Simulation summary

Formula  Space group  Case  Theory  Theoretical band gap [eV]
monoclinic ordered Ga0.5Al0.5As  #8  -  HSE06@PBE  1.89
HfNI  -  2D sheet, in-plane strain: +2%, biaxial  HSEsol  1.94
Sn3PbSe2Te2  I4/mmm  +1.5% biaxial strain in the (001) plane  PBE  0.00
OsBC  P-6m2  -  r2SCAN  0.00